DFT results

At the HSE06@PBE level, an atomically thin sheet of PbSe (untwisted bilayer, Pb facing a hollow of the other layer) (remark: doubtful) shows a CBM depth below vacuum of 5.64 eV.
At the DFT (LDA) level, an atomically thin sheet of ScGaS3 (remark: doubtful) shows a CBM depth below vacuum of 4.27 eV.